Relaxed structures from a DFT study of these cases:
- an O vacancy with added H near the interface of amorphous Al2O3 on amorphous SiO2
- an O vacancy near the interface of amorphous Al2O3 on amorphous SiO2

They can include metastable forms and reference structures, such as a clean host or a free molecule. Learned potentials proposed many of the starting structures, and made any amorphous part.

A periodic cell (Al52HO147Si35, charge -1), relaxed in r2SCAN:
235
Lattice="11 0 0 0 11 0 0 0 24.3453" pbc="T T T"
Al 2.384 8.401 0.057
Al 5.342 0.971 0.155
Al 2.491 2.893 0.154
O 2.864 6.317 0.205
Si 7.116 7.385 0.243
O 1.045 1.925 0.378
Si 8.885 5.121 0.403
O 4.196 8.662 0.364
O 4.062 2.135 0.515
Al 5.975 4.784 0.571
O 2.416 10.268 0.61
Al 0.911 0.183 0.774
Al 10.505 2.77 0.852
O 7.629 4.319 1.112
O 9.413 1.508 1.165
O 6.051 6.509 1.161
O 8.069 8.285 1.246
Al 9.828 7.743 1.251
O 9.537 6.012 1.629
O 1.843 7.972 1.693
Al 3.862 9.944 1.653
O 5.13 0.165 1.755
O 2.627 3.681 1.776
Al 2.362 6.288 1.942
O 5.416 4.08 2.062
Al 4.156 2.918 2.197
O 10.904 3.5 2.403
O 0.623 10.817 2.509
Al 8.496 1.234 2.569
O 10.5 8.498 2.626
Al 7.375 9.059 2.842
O 7.486 10.801 2.796
O 1.157 5.502 2.93
Al 5.397 6.744 2.906
O 5.75 8.443 2.895
Al 1.247 9.14 2.909
Al 7.112 4.079 2.987
Al 10.3 5.112 2.98
O 7.069 2.242 3.071
Al 1.499 3.651 3.207
O 3.654 6.406 3.193
O 3.05 9.806 3.2
Al 5.913 0.835 3.292
O 4.416 1.969 3.649
O 8.738 4.368 3.645
Al 0.326 0.835 3.928
O 1.668 1.951 3.871
O 6.342 5.589 3.902
O 9.604 1.313 3.952
O 8.346 8.31 4.074
O 10.157 6.216 4.326
O 2.734 4.043 4.447
Al 10.181 7.942 4.351
O 0.984 8.468 4.536
O 5.519 10.721 4.644
Al 3.836 10.208 4.713
Al 2.988 5.73 4.823
Al 3.148 2.301 5.004
Al 9.107 5.133 5.333
Al 9.413 2.295 5.423
O 10.886 3.231 5.414
O 0.257 10.836 5.442
O 2.986 0.485 5.602
Al 6.197 5.907 5.739
O 3.542 8.741 5.663
O 4.388 5.694 5.814
Al 7.881 8.154 5.805
O 8.361 3.582 5.993
O 7.98 6.332 5.99
Al 1.848 8.257 6.025
O 7.964 9.973 6.086
O 1.969 6.526 6.197
O 6.092 7.696 6.16
O 9.822 8.312 6.163
Al 6.493 10.949 6.173
O 6.539 1.622 6.318
Al 9.69 10.344 6.43
Al 1.59 0.094 6.598
O 9.474 1.141 6.726
O 3.529 2.918 6.685
O 10.266 5.402 6.713
O 6.083 4.533 6.938
Al 4.728 8.479 6.938
Al 7.05 3.077 7.022
Al 10.987 3.868 7.028
Al 4.337 4.516 7.271
O 5.611 9.963 7.275
O 1.688 9.468 7.383
O 1.263 1.407 7.691
O 1.554 4.191 7.678
Al 9.779 6.782 7.664
Al 1.851 5.884 7.99
O 10.13 10.402 8.167
Al 10.507 1.244 8.331
Al 2.518 2.767 8.258
O 10.099 3.02 8.325
O 3.598 5.838 8.339
O 0.41 6.917 8.483
O 8.73 8.026 8.509
O 4.015 8.738 8.569
O 7.268 3.099 8.779
O 8.675 5.593 8.754
O 4.27 3.566 8.976
Al 5.745 9.598 9.031
Al 2.441 9.37 9.053
Al 8.949 9.621 9.209
Al 8.908 3.893 9.339
O 7.368 10.374 9.336
Al 7.742 6.903 9.46
O 5.117 0.137 9.723
O 6.253 7.896 9.668
Al 5.884 3.598 9.797
O 1.904 2.727 9.918
O 2.466 10.87 9.962
O 1.806 5.489 10.084
O 10.848 0.963 10.171
Al 3.735 5.261 10.158
Al 0.651 6.843 10.263
O 1.888 8.185 10.324
O 5.662 5.251 10.368
Al 6.727 0.643 10.562
Al 1.617 1.253 10.815
O 10.449 4.278 10.824
O 9.619 9.712 10.786
O 8.355 1.012 11.124
O 6.076 2.451 11.145
O 4.024 6.817 11.136
Al 4.068 10.843 11.104
Si 9.754 0.233 11.23
Al 1.273 4.017 11.223
O 7.806 6.673 11.2
Al 5.872 6.926 11.25
O 10.345 7.212 11.268
Si 9.056 3.707 11.625
Si 2.97 7.962 11.608
O 3.271 4.16 11.657
O 3.761 9.297 11.785
O 5.805 10.959 11.97
O 3.127 0.969 12.076
O 1.026 2.334 12.2
Si 9.084 6.978 12.223
O 7.667 4.136 12.51
O 10.44 0.395 12.691
Si 6.494 3.068 12.669
O 0.989 5.022 12.677
O 2.084 7.449 12.838
O 6.015 7.778 12.792
O 9.643 2.926 12.945
H 9.344 5.827 13.089
Si 10.818 1.905 13.206
Si 3.679 4.056 13.237
O 8.587 8.198 13.186
O 5.286 3.928 13.303
Si 6.092 0.292 13.527
O 6.822 1.749 13.578
Si 1.725 6.045 13.612
Si 3.248 1.136 13.705
Si 7.085 8.432 13.792
O 3.129 2.717 14.007
O 3.144 5.35 14.075
O 6.914 10.044 14.114
O 4.64 0.491 14.223
O 2.101 0.281 14.456
O 0.072 1.808 14.801
O 0.753 6.483 14.824
O 7.011 7.753 15.267
Si 0.995 0.716 15.554
O 0.181 10.451 16.113
Si 0.006 6.588 16.223
O 9.827 5.488 16.448
O 10.331 8.048 16.436
O 1.736 1.388 16.801
Si 6.861 7.869 16.855
Si 10.672 9.409 17.233
O 5.406 7.302 17.282
O 7.078 9.448 17.31
O 1.121 6.371 17.367
O 8.144 1.225 17.605
O 7.812 6.766 17.569
O 1.681 3.809 17.675
Si 8.857 5.559 17.755
O 3.218 8.367 17.937
O 8.211 4.051 17.955
Si 1.828 2.277 18.115
O 9.433 10.019 18.055
Si 7.95 10.623 18.07
Si 1.846 5.288 18.292
O 3.407 5.723 18.308
Si 4.214 7.142 18.32
O 0.722 9.066 18.399
Si 8.011 2.558 18.59
O 3.271 2.035 18.818
O 9.752 6.086 19.009
Si 2.195 9.03 18.99
O 0.725 1.779 19.22
O 6.526 2.334 19.24
O 2.613 10.54 19.288
O 7.269 10.801 19.544
O 1.109 5.237 19.747
Si 3.314 0.836 19.909
O 9.047 2.453 19.86
O 4.699 7.289 19.877
Si 6.33 0.989 20.148
O 4.82 0.463 20.209
Si 10.663 5.749 20.305
O 2.3 8.123 20.336
Si 0.791 1.438 20.821
O 9.704 4.721 21.095
Si 3.621 7.529 21.075
O 2.384 1.293 21.182
Si 9.555 3.151 21.247
O 10.994 0.123 21.289
O 10.98 6.843 21.414
O 0.045 2.623 21.621
O 6.627 1.333 21.666
O 3.33 6.193 21.924
O 4.259 8.633 22.065
O 9.926 8.996 22.122
O 8.52 2.864 22.45
Si 10.127 10.532 22.544
Si 0.007 7.891 22.628
O 8.7 0.26 22.733
Si 7.704 1.519 22.838
O 1.526 8.358 22.927
O 2.474 4.046 23.252
Si 3.405 5.35 23.303
Si 5.046 9.124 23.356
O 5.143 10.694 23.381
O 6.455 8.325 23.489
O 4.942 4.893 23.58
O 8.006 6.212 23.867
O 10.865 10.517 23.961
O 10.48 7.393 24.069
O 6.86 1.72 24.194
O 10.005 4.143 24.224

A periodic cell (Al52HO147Si35, charge +3), relaxed in r2SCAN:
235
Lattice="11 0 0 0 11 0 0 0 24.3453" pbc="T T T"
Al 2.412 8.311 0.022
Al 5.365 0.989 0.111
Al 2.528 2.905 0.146
O 2.909 6.303 0.185
Si 7.137 7.366 0.222
O 4.213 8.661 0.333
O 1.092 1.933 0.372
Si 8.936 5.113 0.424
O 4.099 2.16 0.527
Al 6.05 4.769 0.587
O 2.368 10.219 0.578
Al 0.894 0.187 0.687
Al 10.564 2.788 0.816
O 9.471 1.522 1.102
O 7.701 4.309 1.201
O 6.093 6.5 1.18
Al 9.861 7.709 1.191
O 8.105 8.254 1.227
Al 3.839 9.981 1.554
O 5.129 0.17 1.721
O 9.564 5.985 1.688
O 1.885 7.921 1.691
O 2.65 3.703 1.806
Al 2.416 6.24 1.92
O 5.467 4.097 2.11
Al 4.19 2.938 2.187
O 10.941 3.517 2.402
O 0.634 10.857 2.45
Al 8.512 1.217 2.455
O 10.517 8.529 2.537
O 7.498 10.802 2.717
Al 7.419 9.062 2.769
Al 1.269 9.18 2.786
Al 5.473 6.744 2.894
Al 7.131 4.058 3.006
Al 10.395 5.114 3.01
O 1.241 5.505 3.04
O 5.818 8.433 2.965
O 7.111 2.225 3.092
O 3.07 9.871 3.14
Al 5.949 0.826 3.202
O 3.738 6.376 3.161
Al 1.531 3.645 3.256
O 4.431 1.97 3.647
Al 0.324 0.851 3.851
O 9.611 1.337 3.863
O 8.742 4.186 3.876
O 1.666 1.966 3.963
O 6.426 5.612 3.976
O 8.39 8.414 4.07
O 10.089 6.296 4.267
Al 10.194 8.037 4.26
O 0.963 8.589 4.449
O 2.823 4.023 4.503
Al 3.873 10.321 4.613
Al 3.064 5.734 4.725
O 5.563 10.839 4.656
Al 3.197 2.32 5.012
Al 9.341 2.563 5.11
O 10.851 3.488 5.224
Al 9.155 5.283 5.354
O 0.26 10.876 5.396
O 3.05 0.546 5.645
O 3.584 8.852 5.583
Al 6.214 5.991 5.775
Al 7.895 8.291 5.773
O 4.391 5.782 5.877
O 1.929 6.59 5.919
Al 1.904 8.332 5.856
O 8.058 6.452 6.124
O 6.136 7.79 6.144
O 7.962 10.117 6.064
Al 6.517 0.133 6.151
O 9.824 8.415 6.153
O 8.614 3.779 6.338
Al 9.678 10.505 6.299
Al 1.599 0.093 6.515
O 9.545 1.345 6.529
O 6.631 1.79 6.488
O 10.447 5.608 6.722
Al 4.783 8.641 6.83
O 3.503 3.006 6.894
Al 10.701 3.872 6.908
O 6.091 4.647 7.06
Al 7.149 3.248 7.164
Al 4.271 4.663 7.346
O 1.669 9.467 7.299
O 5.662 10.114 7.267
Al 1.416 5.902 7.479
Al 9.7 7.012 7.546
O 1.279 4.152 7.612
O 1.175 1.339 7.676
Al 2.2 2.757 8.117
O 9.93 10.545 8.133
Al 10.402 1.297 8.167
O 3.08 5.854 8.244
O 10.115 3.038 8.402
O 0.36 7.084 8.435
O 8.541 8.168 8.433
O 4.04 8.803 8.457
O 8.871 5.78 8.814
Al 2.434 9.298 8.929
O 7.421 3.334 8.988
Al 5.643 9.756 8.993
Al 8.691 9.775 9.078
O 4.459 4.142 9.229
Al 9.036 4.107 9.258
Al 7.639 6.928 9.439
O 7.294 10.768 9.409
O 4.914 0.214 9.737
O 6.216 8.198 9.711
O 1.912 2.671 9.902
Al 6.056 4.04 9.9
Al 3.327 5.342 9.968
O 2.366 10.714 9.995
O 10.802 0.867 10.194
Al 0.647 6.936 10.161
O 2.045 8.059 10.226
O 1.495 5.385 10.328
O 6.478 5.7 10.276
Al 6.415 0.872 10.521
Al 1.591 1.145 10.776
O 9.715 3.885 10.865
O 9.255 9.809 10.906
O 4.116 6.647 11.03
O 5.913 2.598 11.099
O 8.09 7.377 11.075
Al 3.946 10.72 11.125
Al 5.953 7.215 11.231
Si 9.73 0.354 11.303
O 8.482 1.493 11.323
Al 1.367 3.851 11.288
O 10.629 7.589 11.383
Si 3.05 7.807 11.532
O 3.072 4.131 11.8
Si 9.228 8.223 11.771
O 3.874 9.121 11.771
Si 8.878 3.074 11.949
O 5.769 0.027 11.953
O 2.992 0.834 12.104
O 0.907 2.284 12.199
O 7.578 3.908 12.373
Si 6.245 3.061 12.699
O 2.126 7.227 12.715
O 10.376 0.35 12.774
O 0.683 4.929 12.76
O 6.19 7.819 12.844
H 10.835 4.714 13.178
O 9.69 2.882 13.307
O 5.167 4.07 13.298
O 8.773 8.508 13.273
Si 10.877 1.791 13.407
Si 3.546 3.992 13.352
Si 6.007 0.252 13.551
O 6.602 1.783 13.605
Si 3.169 0.98 13.75
Si 1.585 6.052 13.685
Si 7.218 8.498 13.887
O 3.141 2.575 14.028
O 6.94 10.108 14.123
O 4.548 0.304 14.217
O 2.857 5.192 14.201
O 2.013 0.139 14.469
O 0.505 6.552 14.72
O 0.171 1.725 14.958
O 7.199 7.791 15.314
Si 1.069 0.59 15.732
Si 10.901 6.567 16.251
O 0.197 10.389 16.279
O 9.725 5.464 16.404
O 10.28 8.026 16.529
O 1.942 1.29 16.846
Si 6.889 7.858 16.915
O 1.149 6.231 17.184
O 5.386 7.322 17.162
Si 10.65 9.341 17.401
O 7.095 9.424 17.377
O 1.734 3.716 17.642
O 7.762 6.706 17.633
O 8.137 1.168 17.65
Si 8.81 5.492 17.776
O 3.183 8.303 17.898
O 8.181 3.987 17.955
Si 1.907 2.213 18.174
Si 1.884 5.222 18.208
O 3.437 5.677 18.183
Si 4.224 7.105 18.245
O 9.427 9.974 18.202
Si 7.946 10.593 18.181
O 0.715 8.939 18.515
Si 7.985 2.508 18.633
O 3.313 2.009 18.939
O 9.789 6.017 18.955
Si 2.229 8.972 19.015
O 0.745 1.694 19.196
O 2.656 10.495 19.225
O 6.495 2.285 19.262
O 7.264 10.783 19.643
O 1.155 5.238 19.658
O 4.748 7.23 19.789
O 9.034 2.419 19.885
Si 3.324 0.751 19.971
Si 6.308 0.974 20.223
O 4.821 0.388 20.314
Si 10.709 5.709 20.259
O 2.383 8.084 20.355
Si 0.762 1.332 20.804
Si 3.725 7.482 21.033
O 9.78 4.675 21.072
O 10.894 0.044 21.216
O 2.334 1.132 21.218
Si 9.592 3.112 21.256
O 0.017 6.83 21.34
O 0.072 2.545 21.609
O 6.599 1.412 21.723
O 3.446 6.161 21.908
O 4.35 8.602 22.014
O 9.879 8.914 22.159
O 8.59 2.834 22.493
Si 10.065 10.47 22.505
Si 0.005 7.824 22.597
O 8.637 0.196 22.715
Si 7.727 1.515 22.86
O 1.508 8.313 22.926
O 2.516 4.045 23.242
Si 3.475 5.326 23.285
Si 5.079 9.118 23.323
O 5.14 10.692 23.374
O 6.489 8.325 23.491
O 4.994 4.853 23.621
O 8 6.151 23.89
O 10.834 10.515 23.908
O 10.487 7.25 24.03
O 6.909 1.716 24.247
O 10.063 4.167 24.222

A periodic cell (Al52HO147Si35, charge +3), relaxed in r2SCAN:
235
Lattice="11 0 0 0 11 0 0 0 24.3453" pbc="T T T"
Al 2.413 8.303 0.027
Al 5.364 0.985 0.114
Al 2.527 2.9 0.156
O 2.911 6.296 0.198
Si 7.132 7.36 0.226
O 4.213 8.651 0.342
O 1.092 1.926 0.374
Si 8.929 5.106 0.424
O 4.101 2.158 0.534
Al 6.045 4.766 0.591
O 2.372 10.212 0.583
Al 0.9 0.18 0.688
Al 10.563 2.781 0.813
O 9.468 1.517 1.099
O 7.694 4.303 1.204
O 6.088 6.497 1.19
Al 9.858 7.705 1.191
O 8.101 8.247 1.23
Al 3.842 9.973 1.56
O 5.127 0.169 1.728
O 9.561 5.98 1.685
O 1.886 7.917 1.698
O 2.646 3.689 1.82
Al 2.418 6.239 1.933
O 5.461 4.095 2.116
Al 4.189 2.93 2.196
Al 8.508 1.209 2.449
O 10.941 3.51 2.399
O 10.517 8.528 2.537
O 0.642 10.855 2.453
O 7.494 10.796 2.717
Al 7.414 9.057 2.768
Al 1.271 9.176 2.791
Al 5.468 6.744 2.904
Al 7.121 4.052 3.006
Al 10.399 5.109 3.002
O 1.236 5.5 3.04
O 5.811 8.434 2.969
O 7.109 2.218 3.096
O 3.073 9.867 3.148
Al 5.949 0.82 3.209
O 3.734 6.376 3.184
Al 1.527 3.645 3.272
O 4.431 1.968 3.659
Al 0.327 0.849 3.851
O 9.612 1.326 3.857
O 8.725 4.179 3.87
O 1.661 1.97 3.99
O 6.416 5.61 3.99
O 8.385 8.411 4.068
O 10.085 6.293 4.257
Al 10.191 8.034 4.258
O 2.826 4.027 4.518
O 0.967 8.576 4.45
Al 3.877 10.317 4.619
O 5.566 10.839 4.669
Al 3.069 5.736 4.755
Al 3.202 2.323 5.029
Al 9.328 2.566 5.085
O 10.823 3.522 5.187
Al 9.161 5.272 5.339
O 0.271 10.864 5.39
O 3.589 8.85 5.596
O 3.06 0.543 5.653
Al 6.215 5.988 5.787
Al 7.897 8.301 5.773
O 4.385 5.806 5.92
O 1.925 6.589 5.946
Al 1.906 8.327 5.861
O 8.08 6.454 6.128
O 6.147 7.787 6.146
O 9.821 8.422 6.14
O 7.965 10.128 6.061
Al 6.515 0.134 6.166
O 8.615 3.775 6.335
Al 9.684 10.51 6.282
Al 1.605 0.09 6.512
O 9.566 1.353 6.513
O 6.638 1.785 6.525
O 10.45 5.603 6.724
Al 4.793 8.63 6.837
O 3.506 3.006 6.912
Al 10.667 3.852 6.887
O 6.094 4.646 7.057
Al 7.153 3.254 7.182
O 1.689 9.466 7.307
O 5.675 10.099 7.285
Al 4.268 4.664 7.381
Al 1.366 5.877 7.484
Al 9.627 6.985 7.513
O 1.25 4.123 7.565
O 1.177 1.326 7.673
Al 2.18 2.757 8.113
O 9.932 10.54 8.116
Al 10.41 1.293 8.169
O 3.019 5.785 8.292
O 10.102 3.029 8.394
O 0.28 7.097 8.45
O 8.474 8.17 8.384
O 4.073 8.771 8.487
O 8.822 5.76 8.777
Al 2.465 9.318 8.927
O 7.428 3.353 9.006
Al 5.667 9.747 9.015
Al 8.682 9.77 9.035
O 4.509 4.162 9.239
Al 9.05 4.105 9.264
O 7.301 10.762 9.412
Al 7.66 6.936 9.493
O 4.926 0.2 9.746
O 6.269 8.216 9.82
O 1.903 2.709 9.892
Al 6.086 4.066 9.937
Al 3.254 5.207 10.024
O 2.376 10.721 10.005
Al 0.641 6.934 10.133
O 10.812 0.884 10.158
O 2.014 8.078 10.212
O 1.412 5.388 10.308
O 6.492 5.742 10.349
Al 6.427 0.88 10.525
Al 1.61 1.189 10.771
O 9.752 3.884 10.862
O 9.276 9.837 10.885
O 8.505 7.308 10.961
O 5.917 2.595 11.095
O 4.029 6.606 11.05
Al 3.957 10.716 11.136
Al 5.773 7.192 11.216
Si 9.739 0.407 11.275
O 8.48 1.515 11.285
Al 1.243 3.918 11.387
Si 2.998 7.8 11.53
O 10.829 7.816 11.587
O 3.071 4.134 11.712
O 3.893 9.08 11.741
Si 9.259 8.36 11.805
O 5.767 0.033 11.961
Si 8.899 3.11 11.962
O 3.005 0.84 12.099
O 0.89 2.262 12.198
O 7.577 3.933 12.335
H 0.545 7.874 12.285
O 10.383 0.333 12.744
Si 6.256 3.074 12.686
O 0.684 4.903 12.75
O 2 7.288 12.7
O 6.292 7.791 12.752
O 5.163 4.089 13.242
O 9.62 2.798 13.33
Si 3.537 4.036 13.283
O 8.774 8.589 13.286
Si 10.859 1.787 13.414
Si 5.999 0.281 13.557
O 6.62 1.8 13.598
Si 1.493 5.945 13.639
Si 3.163 1.028 13.741
Si 7.202 8.504 13.876
O 3.121 2.627 13.977
O 2.904 5.268 14.117
O 6.887 10.099 14.127
O 4.546 0.367 14.224
O 2.025 0.164 14.461
O 0.534 6.607 14.718
O 0.148 1.692 14.964
O 7.166 7.773 15.285
Si 1.071 0.581 15.731
Si 10.908 6.561 16.227
O 0.233 10.35 16.266
O 9.739 5.452 16.397
O 10.262 8.012 16.529
O 1.93 1.289 16.851
Si 6.89 7.85 16.9
O 1.146 6.234 17.181
O 5.386 7.332 17.167
O 7.119 9.417 17.344
Si 10.657 9.321 17.393
O 8.138 1.167 17.638
O 1.746 3.72 17.641
O 7.763 6.693 17.602
Si 8.819 5.484 17.76
O 8.184 3.982 17.95
O 3.195 8.325 17.914
Si 1.909 2.219 18.175
Si 1.882 5.229 18.203
O 3.434 5.691 18.187
O 9.443 9.985 18.186
Si 7.956 10.59 18.161
Si 4.225 7.115 18.251
O 0.711 8.913 18.517
Si 7.987 2.503 18.625
O 3.318 2.001 18.93
O 9.778 6.019 18.952
Si 2.221 8.97 19.028
O 0.749 1.715 19.209
O 6.498 2.274 19.257
O 2.618 10.498 19.256
O 7.264 10.766 19.62
O 1.15 5.24 19.653
O 4.75 7.229 19.798
O 9.034 2.411 19.879
Si 3.322 0.752 19.973
Si 6.309 0.956 20.208
O 4.82 0.37 20.295
Si 10.703 5.709 20.252
O 2.379 8.074 20.362
Si 0.771 1.342 20.814
Si 3.722 7.475 21.038
O 9.78 4.67 21.065
O 10.927 0.037 21.225
O 2.348 1.161 21.225
Si 9.583 3.11 21.251
O 0.009 6.826 21.338
O 0.056 2.536 21.625
O 6.597 1.378 21.714
O 3.443 6.155 21.916
O 4.342 8.596 22.023
O 9.883 8.916 22.156
O 8.563 2.846 22.478
Si 10.08 10.47 22.504
Si 0.001 7.819 22.596
O 8.659 0.211 22.707
Si 7.724 1.512 22.848
O 1.505 8.3 22.935
O 2.51 4.043 23.255
Si 3.471 5.321 23.293
Si 5.075 9.112 23.328
O 5.131 10.685 23.383
O 6.486 8.32 23.495
O 4.99 4.847 23.626
O 7.989 6.142 23.893
O 10.836 10.503 23.916
O 10.474 7.245 24.026
O 6.907 1.707 24.238
O 10.054 4.158 24.22

A periodic cell (Al52HO147Si35, charge +3), relaxed in r2SCAN:
235
Lattice="11 0 0 0 11 0 0 0 24.3453" pbc="T T T"
Al 5.412 1.057 0.027
Al 2.48 2.832 0.063
Si 7.033 7.451 0.228
O 3.924 8.934 0.182
O 0.924 2.025 0.261
O 3.133 6.107 0.287
O 4.101 2.164 0.443
Si 8.814 5.223 0.485
O 2.149 10.614 0.621
Al 5.976 4.838 0.682
Al 0.458 0.397 0.892
Al 10.523 2.938 0.87
Al 9.857 7.912 1.028
O 5.994 6.597 1.193
O 8.071 8.348 1.165
O 9.726 1.446 1.296
O 7.639 4.459 1.38
O 1.823 8.147 1.507
Al 3.684 10.223 1.475
O 5.126 0.213 1.64
O 9.551 6.173 1.612
O 2.527 3.444 1.789
Al 2.534 6.548 1.81
Al 4.135 2.875 2.128
O 5.342 4.115 2.161
Al 8.52 1.238 2.529
O 10.841 3.737 2.459
O 10.517 8.489 2.522
O 0.514 10.925 2.636
O 7.527 10.809 2.702
Al 10.66 5.475 2.759
O 1.397 5.651 2.845
Al 7.471 9.079 2.776
Al 1.217 9.264 2.803
O 7.041 2.217 2.899
Al 5.464 6.891 2.91
O 5.852 8.551 2.986
Al 5.948 0.812 3.121
Al 6.966 4.056 3.139
O 3.034 9.959 3.094
Al 1.518 3.698 3.208
O 3.73 6.612 3.162
O 4.352 1.937 3.617
O 6.389 5.73 3.909
Al 0.193 0.933 4.038
O 9.46 1.339 4.041
O 1.495 2.103 4.115
O 8.423 8.378 4.068
O 10.087 6.178 4.219
Al 10.2 7.974 4.266
O 2.802 4.1 4.435
O 0.97 8.581 4.432
O 8.139 3.923 4.498
Al 3.88 10.375 4.565
O 5.585 10.881 4.621
Al 3.1 5.812 4.652
Al 3.139 2.365 4.994
O 10.44 3.514 5.342
Al 8.96 2.429 5.394
Al 9.264 5.094 5.389
O 3.636 8.894 5.541
O 0.265 10.863 5.491
O 3.035 0.571 5.604
Al 6.28 5.992 5.715
O 4.431 5.825 5.785
O 1.927 6.595 5.834
Al 7.974 8.227 5.791
Al 1.956 8.339 5.83
Al 6.641 0.118 6.041
O 7.076 1.82 6.113
O 8.123 6.37 6.079
O 8.051 10.074 6.057
O 6.211 7.795 6.178
O 9.872 8.333 6.158
Al 9.741 10.46 6.42
Al 1.649 0.081 6.554
O 9.596 1.297 6.744
O 3.549 3.003 6.828
O 10.531 5.568 6.761
Al 4.86 8.717 6.784
O 8.665 3.824 7.001
Al 10.68 3.767 7.043
O 6.052 4.607 6.952
Al 7.028 3.209 7.157
Al 4.255 4.704 7.231
O 5.733 10.222 7.231
O 1.748 9.441 7.296
Al 1.368 5.868 7.384
O 1.336 4.089 7.539
Al 9.727 6.955 7.574
O 1.26 1.303 7.735
Al 2.28 2.743 8.144
O 3.095 5.923 8.072
O 10.036 10.439 8.224
Al 10.511 1.222 8.341
O 0.388 7.05 8.445
O 8.56 8.145 8.425
O 4.142 8.853 8.422
O 10.265 2.971 8.657
O 8.852 5.752 8.818
Al 8.837 3.995 8.894
Al 2.519 9.291 8.934
O 7.191 3.165 8.986
Al 5.725 9.797 8.978
Al 8.738 9.727 9.138
O 4.433 4.191 9.153
Al 7.657 6.915 9.444
O 7.36 10.777 9.413
O 4.985 0.244 9.749
O 6.283 8.215 9.731
Al 3.383 5.498 9.773
O 2.031 2.64 9.918
Al 5.954 4.007 9.984
O 2.445 10.701 10.002
O 10.857 0.812 10.24
O 1.66 5.359 10.231
Al 0.742 6.891 10.158
O 2.124 8.038 10.196
O 6.482 5.668 10.279
Al 6.479 0.903 10.552
Al 1.687 1.137 10.816
O 9.278 4.046 10.794
O 4.16 6.649 10.971
O 9.266 9.791 10.958
H 9.26 4.976 11.094
O 8.189 7.288 11.073
Al 4.024 10.697 11.144
O 5.905 2.623 11.226
Al 5.946 7.201 11.219
Si 9.764 0.336 11.344
O 8.504 1.516 11.303
Al 1.58 3.88 11.346
O 10.703 7.585 11.344
Si 3.08 7.778 11.554
Si 9.298 8.169 11.783
O 3.938 9.083 11.763
O 3.249 3.982 11.901
O 5.833 0 11.958
Si 8.772 3.053 12.035
O 3.05 0.771 12.147
O 0.987 2.244 12.176
O 0.713 4.884 12.538
O 7.539 3.89 12.599
O 2.169 7.155 12.695
O 10.386 0.367 12.81
O 6.248 7.777 12.819
Si 6.197 3.04 12.867
O 9.75 2.885 13.245
O 8.833 8.434 13.281
Si 10.95 1.826 13.385
Si 3.527 3.916 13.492
Si 1.467 5.895 13.536
Si 6.042 0.179 13.571
O 5.159 4.006 13.573
O 6.619 1.709 13.67
Si 3.199 0.889 13.802
Si 7.273 8.436 13.877
O 3.156 2.464 14.142
O 7.005 10.046 14.111
O 4.581 0.182 14.229
O 2.73 5.098 14.24
O 2.038 0.046 14.511
O 0.442 6.516 14.59
O 0.239 1.728 14.936
O 7.224 7.722 15.294
Si 1.05 0.536 15.722
Si 10.896 6.486 16.119
O 0.119 10.351 16.211
O 9.691 5.414 16.307
O 10.307 7.947 16.488
O 1.874 1.169 16.914
Si 6.897 7.802 16.889
O 1.139 6.101 17.056
O 5.389 7.286 17.128
Si 10.665 9.268 17.342
O 7.114 9.371 17.343
O 8.197 1.099 17.628
O 7.748 6.639 17.609
O 1.734 3.619 17.697
Si 8.815 5.435 17.689
O 8.206 3.923 17.892
O 3.233 8.313 17.903
Si 1.885 5.169 18.136
O 3.43 5.653 18.111
Si 7.987 10.521 18.148
Si 1.907 2.115 18.221
Si 4.232 7.068 18.215
O 9.451 9.871 18.19
O 0.762 8.921 18.448
Si 8.042 2.454 18.588
O 3.345 1.906 18.924
O 9.805 5.963 18.856
Si 2.247 8.917 19.026
O 6.562 2.226 19.239
O 0.8 1.585 19.311
O 2.652 10.412 19.409
O 1.179 5.266 19.6
O 7.32 10.715 19.618
O 9.109 2.407 19.835
O 4.764 7.153 19.764
Si 3.379 0.705 20.018
Si 6.374 0.912 20.188
Si 10.722 5.72 20.161
O 4.888 0.341 20.302
O 2.376 7.939 20.308
Si 0.874 1.339 20.938
O 9.831 4.695 21.023
Si 3.749 7.435 21.009
Si 9.647 3.132 21.194
O 10.959 6.909 21.195
O 2.465 1.19 21.296
O 0.12 0.064 21.586
O 0.117 2.588 21.611
O 6.699 1.332 21.689
O 4.321 8.675 21.891
O 3.538 6.171 21.974
O 9.798 8.962 22.131
O 8.617 2.882 22.416
Si 10.944 7.848 22.477
Si 10.093 10.438 22.674
Si 7.781 1.573 22.83
O 1.42 8.451 22.788
O 8.761 0.3 22.872
O 2.585 4.004 23.191
Si 4.949 9.226 23.236
Si 3.584 5.26 23.308
O 5.115 10.796 23.266
O 6.319 8.4 23.541
O 5.117 4.756 23.581
O 7.886 6.218 23.913
O 10.472 7.258 23.917
O 6.974 1.773 24.222
O 10.687 10.214 24.203
O 9.873 4.21 24.269
Al 2.092 8.942 24.252
